1. Cu3AlGa2O6 in C2/m: LDA energy of mixing from CuGaO2 and CuAlO2 in the R-3m structure 5.178 meV/atom